1. Ti3SeS5 (R3), on the lattice of Zr3SeS5: r2SCAN theoretical band gap 0.4 eV
2. CdZn2S3 (I-4m2): GW (G0W0@PBE) theoretical band gap 2.6 eV
3. AgCdICl2 (Cm): LDA theoretical band gap 1.1 eV
4. indium gallium aluminum antimonide (In<sub>2</sub>Ga<sub>2</sub>Al<sub>3</sub>Sb<sub>7</sub>) (R3m): optB86b-vdW theoretical band gap 0.0 eV
5. mercury zinc sulfide (Hg<sub>3</sub>ZnS<sub>4</sub>) (I-42m): HSE06 theoretical band gap 1.0 eV
6. HfAg<sub>2</sub> intermetallic (P6/mmm): r²SCAN+SOC theoretical band gap 0.0 eV
7. Al<sub>4</sub>PAs<sub>2</sub>Sb (P-42m): LDA theoretical band gap 0.5 eV
8. silver(I) selenide (P-3m1): HSE03 theoretical band gap 0.0 eV; vs experiment: Ag2Se (orthorhombic, P212121): band gap = 0.15 eV
9. MgZn<sub>4</sub>SeTe<sub>4</sub> (Imm2): B3PW91 theoretical band gap 2.5 eV
10. PdAlSb (F-43m), on the lattice of NiAlSb: HSE06 theoretical band gap 0.0 eV
11. Cs<sub>2</sub>O<sub>8</sub>IBr (I-4m2), biaxial ε<sub>∥</sub> = +1%, (001) plane: LDA theoretical band gap 2.6 eV
12. barium vanadium fluoride (BaV<sub>2</sub>F<sub>6</sub>) (P-31m): PBEsol+SOC (remark: not the ground state) theoretical band gap 0.6 eV
13. In6ZnGeN8 (P-42m), on the lattice of Sc6ZnGeN8: HSE06 theoretical band gap 0.9 eV
14. LuScS2BrCl (Pmm2): DD-RSH-CAM theoretical band gap 4.1 eV
15. tantalum niobium boride (TaNb<sub>2</sub>B<sub>6</sub>) (R-3m): rev-vdW-DF2 theoretical band gap 0.0 eV
16. BaAl<sub>5</sub> intermetallic (P6/mmm), using the BaGa<sub>5</sub> cell parameters: r2SCAN theoretical band gap 0.0 eV
17. In<sub>7</sub>AlN<sub>4</sub>P<sub>4</sub> (P3m1): M08-HX theoretical band gap 1.5 eV
18. In<sub>2</sub>PAs (P3m1), using the In<sub>2</sub>PSb cell parameters: HSE12 theoretical band gap 0.4 eV
19. CuZnHgBS<sub>4</sub> (I-4): MS1 theoretical band gap 0.9 eV
20. Ge<sub>6</sub>SiC (R3m), +1% [0001] uniaxial strain: HSE06 theoretical band gap 0.0 eV
21. tungsten ruthenium silicide (WRu<sub>3</sub>Si<sub>4</sub>) (R3): HISS theoretical band gap 0.0 eV
22. beryllium mercury telluride (Be<sub>3</sub>HgTe<sub>4</sub>) (P-43m), biaxial ε<sub>∥</sub> = -1.5%, (110) plane: B3PW91 theoretical band gap 2.1 eV
23. Zr3Hf2TiGe2Si (Amm2): r2SCAN theoretical band gap 0.0 eV
24. RuGa<sub>2</sub> intermetallic (Fddd), at 3 GPa: AM05 (remark: doubtful: the gap is so narrow that the bands may be crossed or inverted) theoretical band gap 0.1 eV; vs experiment: RuGa2 (Fddd) at ambient pressure: band gap = 0.42 eV (thermal gap)
25. SiGe (P2<sub>1</sub>), under uniaxial strain of -3% in the [100] direction, other dimensions fixed: HSE06 theoretical band gap 1.3 eV; vs experiment: Si0.5Ge0.5 (alloy, amorphous): optical gap = 1.45 eV (film, hydrogenated a-Si,Ge:H, about 50 at.% Ge, glow discharge, Tauc plot)
26. BaHf$_{2}$O$_{6}$Sr (R3), +0.75% [0001]/[11-20] shear strain: PBEsol theoretical band gap 4.5 eV
27. La<sub>4</sub>RuAu intermetallic (Cmmm): LDA theoretical band gap 0.0 eV
28. NaLiMgSe2 (I-4m2): r2SCAN theoretical band gap 2.5 eV
29. LiRh<sub>2</sub>Ga intermetallic (Fm-3m), using the LiRh<sub>2</sub>Al cell parameters: r2SCAN theoretical band gap 0.0 eV
30. NbIrSn (F-43m), +0.8% biaxial strain in the (001) plane: HSE06 theoretical band gap 1.3 eV
31. aluminum indium nitride (AlInN<sub>2</sub>) (P-4m2), +1% [100] uniaxial strain: PBEsol theoretical band gap 1.1 eV; vs experiment: Al0.5In0.5N (alloy, wurtzite, P63mc): optical gap = 2.56 eV (film, sputtered on sapphire, degenerate n-type 10^20-10^21 cm-3, Burstein-Moss shifted)
32. CaNiF6 (R-3): DD-RSH-CAM theoretical band gap 8.2 eV